| Crystal | Symmetry | Case | Method | Remark | Result |
|---|---|---|---|---|---|
| Sn2MnLa6S14 | P3 | 300 K | DFT-r2SCAN | - | lattice thermal conductivity (a) 1.3 W/(m K); lattice thermal conductivity (b) 1.3 W/(m K); lattice thermal conductivity (c) 1.5 W/(m K) |
| NbOBr3 | P-421m | hole transport | r2SCAN + spin-orbit coupling | - | Seebeck coefficient at 600 K (doping 1e+18 per cm³) 734 μV/K; Seebeck coefficient at 600 K (doping 1e+19 per cm³) 535 μV/K; Seebeck coefficient at 600 K (doping 1e+20 per cm³) 337 μV/K; Seebeck coefficient at 600 K (doping 1e+21 per cm³) 143 μV/K |
| Na2BaMg(PO4)2 | P-3 | electrons | r2SCAN + spin-orbit coupling | - | Seebeck coefficient at 900 K (doping 1e+18 per cm³) -538 μV/K; Seebeck coefficient at 900 K (doping 1e+19 per cm³) -342 μV/K; Seebeck coefficient at 900 K (doping 1e+20 per cm³) -159 μV/K |
| InGa7N8 | Cm | - | DFT-r2SCAN | - | energy above hull 30 meV/atom; cohesive energy 4.34 eV/atom; density 6.26 g/cm³ |
| In2ScBiO6 | R3 | - | DFT-r2SCAN | signs depend on the cell's orientation | second-harmonic coefficient (d31) 0.90 pm/V; second-harmonic coefficient (d33) -0.89 pm/V; second-harmonic coefficient (d11) -0.81 pm/V; second-harmonic coefficient (d22) -0.36 pm/V |
| CdHg2S3 | Cmc21 | - | HSE06 + spin-orbit coupling | - | undoped carriers of each sign (600 K) 9.2e+14 per cm³; undoped carriers of each sign (900 K) 5e+16 per cm³ |
| Mn5La4Si4O22 | C2/m | - | r2SCAN+U and PBEsol+U | - | electronic permittivity 4.75; refractive index 2.18; birefringence 0.189; reflectance below the gap 0.138; electronic polarisability 55.6 Å³ per formula unit; highest polar longitudinal frequency 1126 cm-1 |
| wurtz-stannite HgCu2SiS4 | - | - | DFT-r2SCAN | without LO-TO splitting | highest zone-center phonon 518 cm⁻¹ |
| WSrF6 | P-1 | - | r2SCAN+U | - | formation energy -3.3 eV per atom |
| stannite CdCu2GeSe4 | - | - | DFT-r2SCAN | - | thermal expansion at 300 K (a) 9.9 ppm/K; thermal expansion at 300 K (b) 9.9 ppm/K; thermal expansion at 300 K (c) 8.9 ppm/K |
| Mg2CaSb2 | P-3m1 | - | r2SCAN and r2SCAN+rVV10 | - | electronic permittivity 8.90; ionic permittivity 5.72; refractive index 2.98; birefringence 0.063; reflectance below the gap 0.248; electronic polarisability 24.4 Å³ per formula unit |
| ZrCl3 | C2/m | - | r2SCAN+rVV10 | - | highest phonon frequency 368 cm-1; highest longitudinal phonon frequency at gamma 366 cm-1; mean phonon frequency 186 cm-1; Debye temperature of the mean phonon frequency 357 K; widest phonon gap 19 cm-1; zero point energy 34.6 meV/atom |
| YSc3O6 | P21/m | holes | r2SCAN + spin-orbit coupling | - | Seebeck coefficient at 600 K (doping 1e+18 per cm³) 646 μV/K; Seebeck coefficient at 600 K (doping 1e+19 per cm³) 448 μV/K; Seebeck coefficient at 600 K (doping 1e+20 per cm³) 252 μV/K; Seebeck coefficient at 600 K (doping 1e+21 per cm³) 73 μV/K |
| Bi2Ag3K2Cs | R-3m | - | r2SCAN+rVV10 | - | mean phonon frequency (Cs) 53 cm-1; mean phonon frequency (K) 103 cm-1; mean phonon frequency (Ag) 79 cm-1; mean phonon frequency (Bi) 75 cm-1 |
| hexagonal WO3 | P6/mmm | - | DFT-r2SCAN | has imaginary modes; without LO-TO splitting | highest zone-center phonon 988 cm⁻¹ |
| Al2Hf6N | Fm-3m | - | DFT-r2SCAN | without LO-TO splitting | highest zone-center phonon 500 cm⁻¹ |
| ZrSb | P213 | - | PBEsol + spin-orbit coupling | - | resistivity rise at 300 K 0.36 % per K; resistivity at 77 K 3.1 μΩ cm; resistivity of 8nm wire along best of three axes at 300 K 42 μΩ cm; current weighted mean free path at 300 K 9.7 nm; Drude lifetime at 300 K 17 fs; electronic thermal conductivity by Wiedemann Franz at 300 K 36 W/(m K) |
| barylite (Be2BaSi2O7) | Pnma | 600 K | DFT-r2SCAN | - | lattice thermal conductivity 2.8 W/(m K); isotopically pure lattice thermal conductivity 2.9 W/(m K); lattice thermal conductivity in 100 nm grains 2.6 W/(m K); lattice thermal diffusivity 0.89 mm²/s; isochoric heat capacity 3.16 MJ/(m³ K); heat capacity weighted anharmonic linewidth percent of frequency 2.7 |
| AgInS2 | Pna21 | - | DFT-r2SCAN | - | highest polar longitudinal frequency 344 cm-1 |
| Ti3Pb2O8 | C2/m | hole transport | r2SCAN + spin-orbit coupling | - | highest power factor over relaxation time (300 K) 4.4 ×10¹⁰ W/(m K² s); highest power factor over relaxation time (600 K) 12 ×10¹⁰ W/(m K² s); highest power factor over relaxation time (900 K) 21 ×10¹⁰ W/(m K² s) |
| ordered Cd0.25Zn0.75Se | Amm2 | conduction electrons | r2SCAN + spin-orbit coupling | - | Seebeck coefficient at 600 K (doping 1e+18 per cm³) -317 μV/K; Seebeck coefficient at 600 K (doping 1e+19 per cm³) -141 μV/K; Seebeck coefficient at 600 K (doping 1e+20 per cm³) -44 μV/K |
| V2PdBaO8 | P-3 | 300 K | DFT-r2SCAN | - | frequency below which heat is carried (50%) 54 cm-1; frequency below which heat is carried (90%) 360 cm-1 |
| GaCrCo2 Heusler alloy | - | - | DFT-r2SCAN | - | strongest Raman line 241 cm-1 |
| InP5 | Pmc21 | conduction electrons | r2SCAN + spin-orbit coupling | The undoped crystal's own electrons and holes change the coefficient by 10 μV/K or more up to 10¹⁸ per cm³ at 600 K and up to 10¹⁹ at 900 K, and the second set's often at heavier doping and lower temperature too. Those values hang on the gap, and on giving electrons and holes the same relaxation time. r2SCAN usually makes a gap too narrow. HSE06 gives these bands a gap of 0.90 eV | Seebeck coefficient at 900 K (doping 1e+18 per cm³) -81 μV/K; Seebeck coefficient at 900 K (doping 1e+19 per cm³) -373 μV/K; Seebeck coefficient at 900 K (doping 1e+20 per cm³) -275 μV/K; Seebeck coefficient at 900 K (doping 1e+21 per cm³) -128 μV/K |